Crystal  Symmetry  Functional  Result
LaAs2  I41/amd  DFT (r2SCAN)  average QTAIM charge of La 1.61 e; average QTAIM charge of As -0.80 e
CaAg3  R-3m  DFT (r2SCAN)  ε_2^inter(3 eV) 1.9; ε_2^inter(5 eV) 4.1
InPS4  P-1  r2SCAN+rVV10  pressure derivative of the band gap -99.1 meV/GPa; calculated volumetric deformation potential of the energy gap 1.68 eV; calculated hydrostatic deformation potential of the lowest direct gap (dE/d ln V) 0.73 eV; bulk modulus 17.0 GPa
Ag2F4Mg  I4/mmm  DFT (r2SCAN)  bulk modulus 81 GPa
CaFe3La2O9  Pnma  r2SCAN+U  effective hole mass parallel to a 0.70 m₀; m*_h,∥c 0.82 m₀; hole effective mass along b 28 m₀
MgNiO7P2  C2  r2SCAN+U  average Bader volume of Mg 5.0 Å³; average Bader volume of Ni 9.4 Å³; average Bader volume of P 2.6 Å³; average Bader volume of O 13.8 Å³
AgCd2GaSe2S2  Cm  r2SCAN+rVV10  46 component of the elastic stiffness tensor in Voigt notation -1.6 GPa
CdCs2F6Rb  Fm-3m  DFT (r2SCAN)  R(450 nm) 0.0 %; R(550 nm) 16 %; R(633 nm) 8 %; R(650 nm) 6 %
ClCsO5SeU  P21/c  DFT (r2SCAN)  cesium 5p occupation number per atom 6.0; occupied Cs 5p band center relative to the valence band maximum -5.79 eV; uranium 6d occupation number per atom 1.7; occupied U 6d band center relative to the valence band maximum -3.15 eV; uranium 5f occupation number per atom 2.6; occupied U 5f band center relative to the valence band maximum -1.70 eV
IrLa3Pt2Sn3  P-62m  DFT (r2SCAN)  unscreened free-electron (Drude) plasma energy 2.77 eV; minimum unscreened plasma energy over polarizations 2.38 eV; lowest plasmon energy 13.66 eV; opaque-surface solar absorptance α_sol 51 %; light transmittance τ_v of a 10 nm layer 26 %; bandwidth of hyperbolic dispersion 0.00 eV
CSe2Y3  Immm  DFT (r2SCAN)  perceptual lightness L* 60; CIELAB a* (+ red, − green) -3; colour coordinate b* -1; chroma C* 3
Cr2HfO8Rb  C2/m  r2SCAN+U  bare plasma frequency ω_pl 1.00 eV; root mean square (RMS) electron velocity on the Fermi surface 1.73 ×10⁵ m/s; ρλ 90.1 ×10⁻¹⁶ Ω m²; min. plasma freq. 0.25 eV; largest intraband plasma frequency 1.30 eV; product of resistivity and electron mean free path along the most favourable axis 51.2 ×10⁻¹⁶ Ω m²
La2Pt4Si3Sn  P-4m2  DFT (r2SCAN)  ε_2^inter(0.5 eV) 49; ε_2^inter(0.75 eV) 38; ε_2^inter(1 eV) 26; ε_2^inter(1.25 eV) 21; ε_2^inter(1.5 eV) 19; ε_2^inter(2 eV) 12
Sc4InN2S  P-6m2  DFT (r2SCAN)  volume-normalised absorption cross-section of a small spherical particle in water over 400–700 nm 21 μm²/μm³; volume-normalised absorption cross-section of a small spherical particle in water over 700–1350 nm 7.8 μm²/μm³
CdSb2  I4122  r2SCAN+rVV10  V_zz(Cd) 4.61 ×10²¹ V/m²; electric field gradient asymmetry η at the cadmium nucleus 0.23; V_zz(Sb) -19.2 ×10²¹ V/m²; electric field gradient asymmetry η at the antimony nucleus 0.86; Sb quadrupolar coupling magnitude 253 MHz; frequency of the uppermost Sb NQR line 68.4 MHz
Co2(CO3)Cl2  P21/m  hybrid DFT (HSE06)  calculated smallest direct gap 3.36 eV